Simulation summary

The (11-20) surface of Si2CGe in R3m (6.9 Å film) was studied in DFT-PBEsol (remark: doubtful: it includes the strain energy of another functional's geometry), where its surface energy γ equals 0.7 J/m².
a tetragonal N3TiZr2(001) slab in I4/mmm (film thickness 6.8 Å) was studied in PET-OMAD-S (machine-learned potential), where its surface energy γ equals 1.2 J/m².
a tetragonal Pb2STe(110) slab in P4/mmm (film thickness 12.6 Å) was studied in DFT (r2SCAN) (remark: doubtful: it includes the strain energy of another functional's geometry), where its surface energy γ equals 0.1 J/m².
an orthorhombic Ge2HfSi2Ti(110) slab in F222 (film thickness 6.5 Å) was studied in DFT (r2SCAN) (remark: doubtful: it includes the strain energy of another functional's geometry), where its surface energy γ equals 1.5 J/m².
Within DFT-PBEsol, a trigonal CdMgSSe(11-20) slab in P3m1 (film thickness 6.3 Å) is found to have a surface energy γ of 0.5 J/m².
The (0001) surface of HfNi3 in P63/mmc (8.6 Å film) was studied in DFT (r2SCAN) (remark: doubtful: it includes the strain energy of another functional's geometry), where its surface energy γ equals 2.3 J/m².
an orthorhombic NbO4Ru(010) slab in Cmmm (film thickness 9.9 Å) was studied in SevenNet-l3i5 (machine-learned potential), where its surface energy γ equals 0.8 J/m².
The (101) surface of PdNi2 in I4/mmm (12.9 Å film) was studied in MACE-MPA-0 (machine-learned potential), where its surface energy γ equals 2.0 J/m².
an orthorhombic Al2Ni(001) slab in Immm (film thickness 12.0 Å) was studied in DFT-PBE, where its surface energy γ equals 1.6 J/m².
a trigonal CaO2TeTi(11-20) slab in P3m1 (film thickness 7.3 Å) was studied in DFT-PBE, where its surface energy γ equals 0.2 J/m².
a rock-salt MgS(001) slab (film thickness 15.7 Å) was studied in DFT-PBEsol (remark: doubtful: it includes the strain energy of another functional's geometry), where its surface energy γ equals 0.5 J/m².
Within PET-OMAD-S (machine-learned potential), an orthorhombic Au3K2(100) slab in Immm (film thickness 7.3 Å) is found to have a surface energy γ of 0.5 J/m².